{"formula": "tetragonal BaLaAu4", "sg": "I-4m2", "xc": "DFT-r2SCAN", "formation energy per atom [eV/atom]": -0.8}
{"formula": "tetragonal Eu2GaO3F", "sg": "P4/nmm", "xc": "DFT-r2SCAN", "formation energy per atom [eV/atom]": -2.9}